Calculated properties

amorphous SiO$_{2}$ with a surface OH density of 4.1 nm⁻², band of the Hf-N stretch of N bonded to two C and Hf (mixed with the skeletal bend at N bonded to two C and Hf; the 3rd highest in wavenumber of 3 such; one mode per cell) at the reacting site after the step O-H* + Hf(NEtMe)4 → O-Hf(NEtMe)3* + HNEtMe, simulation cell of 1.5 nm²
functional: rev-vdW-DF2
remark: such values missed their lab check in r2SCAN+rVV10; one small patch, and a learned potential made the glass; the product may have lower forms
band position (harmonic approximation): 476 cm⁻¹

VN in P$\bar{6}$m2, hexagonal, Fe diffusion by exchange with a vacancy, on the V sublattice, in a pair with one V vacancy
functional: r2SCAN
remark: not checked against measurements
vacancy–solute binding energy, positive for attraction: 0.11 eV

Ti in P6$_{3}$/mmc, hexagonal, Os in solid solution
functional: r2SCAN
remark: this method missed its lab check on differences between solutes; this route is in doubt
equilibrium E$_{a}$ for diffusion via vacancies, from the ground-state site: 2.99 eV

cleavage of the Si–Ge bond by aqueous F⁻ in the Si(OH)$_{3}$-Ge(GeH$_{3}$)$_{3}$ cluster model of SiGe, 3 additional explicit water molecules, 1 M etchant, associative mechanism
functional: B3LYP-D4/C-PCM
remark: this method missed its lab check; ωB97M-V's barriers for Ge and SiGe are far above those from measured etch rates
Gibbs free energy at 25 °C of the upper point relative to the lower point (points taken from the ωB97M-V barrier): 52.8 kJ mol⁻¹

the reaction Cu(P(CH3)3)(acac)* → Cu(P(CH3)3)* + acac* on Al/Cu-terminated η2-CuAl(001) (axes b < c < a), acac: acetylacetonate
functional: rev-vdW-DF2
remark: this method puts whole depositions too far uphill
reaction energy for separately adsorbed reactants and products: -0.61 eV

beta-Ga2O3 in C2/m, Ca on Ga's site next to Si on Ga's site, charge 0, at a 6-fold site of Ga and a 4-fold site of Ga, C1 symmetry
functional: PBEsol at r2SCAN's lattice
average Si–O bond length over 4 bonds to the defect Si: 1.653 Å

CuAu-I ordered InGaAs$_{2}$, pair made of a substitutional Te impurity at the As site and a substitutional C impurity at the As site, In and Ga in alternate (001) planes (the real alloy is mostly random), charge 0, Cs symmetry, atom: the defect's C, with 2 Ga and 2 In as neighbours
functional: r2SCAN
largest eigenvalue of the on-site force-constant matrix (all other atoms held fixed): 13.6 eV/Å²
intermediate principal value of the onsite force-constant tensor Φ$_{ii}$ (all other atoms clamped): 12.3 eV/Å²
minimum principal value of the onsite force-constant tensor Φ$_{ii}$ (all other atoms clamped): 11.3 eV/Å²

wurtzite GaN in P6$_{3}$mc, hexagonal, pair made of a F interstitial defect and a substitutional Li impurity at the Ga site, spin magnetic moments of 1 and 0 μB in charge states 0 and -1, respectively
functional: HISS
remark: the same atoms are lower as another defect; this method missed its lab check
(0/−) CTL above the VBM: 1.47 eV
(0/−) CTL below the CBM: 2.59 eV

Pt$_{2}$Si in I4/mmm, tetragonal, free-standing [110] nanowire (d = 0.46 nm), 6 atoms per unit cell, composition Pt$_{4}$Si$_{2}$, T = 300 K, transport along the wire axis
functional: PBEsol on rescaled r2SCAN geometries
remark: not checked against measurements; partly reconstructed from the ideal cut
ballistic Landauer conductance at μ − E$_{F}$ = -0.2 eV: 1.29 G₀
ballistic Landauer conductance at μ − E$_{F}$ = -0.1 eV: 1.95 G₀
ballistic Landauer conductance at μ − E$_{F}$ = +0.1 eV: 2.60 G₀
ballistic Landauer conductance at μ − E$_{F}$ = +0.2 eV: 3.00 G₀

elementary step CH$_{3}$CCH* → CH$_{2}$CCH* + H* on the Al/Cu-terminated θ-CuAl$_{2}$(101) surface
functional: RPBE//rev-vdW-DF2
remark: not checked against measurements
reaction energy for separately adsorbed reactants and products: 0.57 eV

InGaZnO$_{4}$ (amorphous), reaction Ga-O + H2O → Ga-OH + H-O of one molecule with one Ga-O bond, at one 1.87 Å bond picked as typical, with the attacked Ga bonded to 5 O, and the leaving O to 1 Ga, 2 Zn and 1 In at angles of 103°, 106° and 131° to the bond, before the molecule comes
functional: r2SCAN+rVV10
remark: a learned potential made the glass
net Bader charge of the gallium atom under attack: 1.92 e
Bader charge q(O) of the leaving atom: -1.30 e

OH-terminated m-HfO$_{2}$($\bar{1}$11) (terminal OH: 2.3 nm⁻², bridging OH: 2.3 nm⁻²), C atom (in C6H14O2Ti; bonded to H, O and 2 C; C-O 1.42 Å, C-C 1.52 Å) of the adsorbed product of the step O-H* + O-Ti(OiPr)3* → (O)2Ti(OiPr)2* + iPrOH (earlier: Ti(OiPr)4 binds at O-H and loses OiPr as iPrOH), adsorbed at a surface density of 0.76 × 10¹⁴ per cm²
functional: HSE06 ΔSCF on r2SCAN+rVV10 geometries
remark: its lab check passed, but had no case like this; the product may have lower forms
C 1s BE (vs. E$_{vac}$ of the adsorbate-free surface, one-point calibration to experiment): 291.71 eV

amorphous In-Ga-Zn oxide (In:Ga:Zn = 1:3:6), O atom (neighbours Zn at 1.90 Å (which has 3 O), Zn at 1.97 Å (4 O), Zn at 2.02 Å (4 O), Zn at 2.05 Å (4 O); 2.74 Å from the defect) at an O vacancy (charge +2; the missing O was bonded to 1 Ga and 3 Zn; nearest metals Zn at 2.3 Å, Zn at 2.5 Å, Zn at 2.6 Å, Ga at 2.8 Å and Zn at 3.2 Å), 1 eV broadening, energy scale calibrated to ZnO's measured peak
functional: LAK with a full core hole on r2SCAN geometries
remark: not checked against measurements; a learned potential made the glass; includes a lasting rearrangement of the glass
O K-edge XAS peak cross-section (1st of 2 peaks): 0.94 Mb
cross section at the 2nd of 2 maxima in the O K-edge NEXAFS: 0.95 Mb

a free-standing (001) film of 6 cation layers cut from monoclinic (P21/c) Hf0.5Zr0.5O2, Hf and Zr in alternate planes, 2×1 cell, bare, doped with 1 Ca for Hf and 1 O vacancy per 53 Å² cell, dopants in the second cation layer at the face with the lower vacuum level before doping
functional: r2SCAN+rVV10
remark: not checked against measurements
solution energy per Ca, taking up rock-salt CaO and giving off monoclinic HfO$_{2}$: 0.705 eV per Ca
ΔE$_{vac}$(doped) − ΔE$_{vac}$(undoped), both taken as the originally higher-E$_{vac}$ face minus the originally lower one: -0.54 eV

HCOOH* → COOH* + H* on Ir(211) precovered with 1.6 hfac nm⁻², 1.82 nm² cell, hfac: hexafluoroacetylacetonate
functional: rev-vdW-DF2
remark: not checked against measurements
reaction energy for separately adsorbed reactants and products: -0.79 eV

amorphous indium-zinc oxide (1:2 In:Zn), Zn atom (bonded to 4 O at 1.96 to 2.01 Å) (the higher in coupling of 2 such), non-defective cell, melt-quench realization 6
functional: HSE06 on r2SCAN geometries
remark: such values missed their lab check; a learned potential made the glass
⁶⁷Zn C_Q: 33.2 MHz